When the initial uptake of dichlorobis(cyclopentadienyl)hafnium after the inhibitor bis(dimethylamino)dimethylsilane (100 Pa; a layer with a one-molecule gap in each cell wherever it stays) on clean (111) surface of copper in comparison with amorphous HfO2 bearing 6.7 OH per square nanometer (precursor partial pressure 10 Pa) is calculated with transition-state theory on rev-vdW-DF2//r²SCAN+rVV10 (no better than guessing on published processes) (remark: this method missed its lab check on sticking probabilities; first steps on ideal surfaces, not a film's selectivity; one patch of a glass that a learned potential made; the limits are for a further step that takes 1 s or no time; this approach missed its lab check on selectivity; uptake on Cu(111) may be too high; uptake on HfO2 is rough), the lower limit of log10 of the uptake-rate ratio Cu(111)/HfO2 at 150 °C is -1.7, the lower limit of log10 of the uptake-rate ratio Cu(111)/HfO2 at 250 °C is -3.0, the lower limit of log10 of the uptake-rate ratio Cu(111)/HfO2 at 350 °C is -2.7, the upper bound on log10 of the uptake-rate ratio, Cu(111) to HfO2, at 150 °C is 5.2, the upper bound on log10 of the uptake-rate ratio, Cu(111) to HfO2, at 250 °C is 4.1 and the upper bound on log10 of the uptake-rate ratio, Cu(111) to HfO2, at 350 °C is 3.3.